First-principles data

Compound	Symmetry	Case	Method	Remark	Total spin magnetic moment of the cell [Bohr magnetons]	max. atomic spin moment ms [Bohr magnetons]
molybdenum trioxide-II	-	Nb(Mo), 1/8 substitution	LDA+U	doubtful	0.127	0.067
Na2LiSc3S6	P2/m, monoclinic	Zr(Sc) (site 1 of 2), 1/6 substitution	WC	doubtful	0.003	0.001